## Cu2InAlO4 (P-3m1), (11-20) surface, 4.7 Å film
PBE+U+D3(BJ) results
electron affinity: 4.25 eV

## monoclinic InGa₅P₃Sb₃ (Pm, no. 6)
MS2 results
hole mass (harmonic mean over directions): 0.125 m_e

## monoclinic HfTiGeSi₃ (C2, no. 5)
LAK results
density of states within about 0.4 eV of the Fermi level: 0.315 states/eV per atom

## monoclinic hafnium zirconate (HfZrO₄) (Pc, no. 7), (010) facet, slab thickness = 5.2 Å
GGA-PBEsol results
electron affinity: 3.46 eV

## cubic carbon (C) (Fd3̄m, no. 227), (111) facet, slab thickness 16.5 Å, H-passivated
GGA-PBE results
surface energy relative to the bulk and H2 molecules: -0.969 J/m²

## tetragonal Ca₃BN₃ (P4/mmm, no. 123), (110) facet, slab thickness = 12.6 Å
GGA-PBE results
electron affinity: 2.02 eV

## low cristobalite (silicon(IV) oxide), (001) facet, slab thickness = 8.8 Å
GGA-PBEsol results
mean distance to the nearest neighbour: 1.591 Å
distance between the film's outermost nuclei: 7.857 Å
shortest distance between two atoms: 1.520 Å

## orthorhombic MoW₂Sn₆ (C222, no. 21)
DFT-LDA results
mean distance from W to its 10 nearest neighbours: 2.927 Å